gas-phase ligand-exchange reaction AlH(CH₃)₂ + SiH(CH₃)₃ → AlH₂(CH₃) + Si(CH₃)₄ by ωB97M-V//ωB97X-D3(BJ) => Eckart tunneling correction factor for the highest transition state at 100 °C 1, Eckart tunneling correction factor for the highest transition state at 200 °C 1, Eckart tunneling correction factor for the highest transition state at 300 °C 1, Eckart tunneling correction factor for the highest transition state at 400 °C 1